First-principles data

Na2PuZr2S6 (space group C2/m) was studied in r2SCAN, where its minimum Zr–S interatomic distance equals 2.59 Å, its minimum Pu–S interatomic distance equals 2.76 Å and its minimum Na–S interatomic distance equals 2.83 Å.
Within r2SCAN+U, LiBiMnF₆ (space group P3̄1c) is found to have an EFG tensor eigenvalue Vzz for Li of -0.036 ×10²¹ V/m², a Li quadrupolar asymmetry parameter ηQ of 0.00, a magnitude of CQ(Li) of 0.035 MHz, a highest-frequency Li NQR line of 0.017 MHz, an EFG tensor eigenvalue Vzz for Bi of -4.35 ×10²¹ V/m² and a Bi quadrupolar asymmetry parameter ηQ of 0.00.
Ta₁₃Nb₃ (space group Amm2) was studied in r2SCAN, where its reflectivity (450 nm) equals 44 %, its reflectivity (550 nm) equals 38 %, its reflectivity (633 nm) equals 52 % and its reflectivity (650 nm) equals 58 %.
Within r2SCAN, ZnGaAsS (space group R3m) is found to have an EFG tensor eigenvalue Vzz for S of 2.07 ×10²¹ V/m², a S quadrupolar asymmetry parameter ηQ of 0.00, a magnitude of CQ(S) of 3.48 MHz and a highest-frequency S NQR line of 1.74 MHz.
CsAs3O8 (space group C2/c) was studied in r2SCAN, where its formation enthalpy equals -1.45 eV/atom.
Within r2SCAN+U, flinkite (Mn₃(AsO₄)(OH)₄) is found to have a minimum H–O interatomic distance of 0.97 Å, a minimum As–O interatomic distance of 1.69 Å and a minimum Mn–O interatomic distance of 1.92 Å.
Within r2SCAN, TaNbSi (space group Fmmm) is found to have a shear modulus of 116 GPa, a Young's modulus of elasticity of 296 GPa, a lateral contraction ratio ν of 0.27, a density of 10.3 g/cm3, a bulk modulus of 215 GPa and a universal elastic anisotropy (AU) of 0.20.
PbAs₂O₄ (space group P2₁/c) was studied in HSE06, where its computed band gap equals 3.97 eV.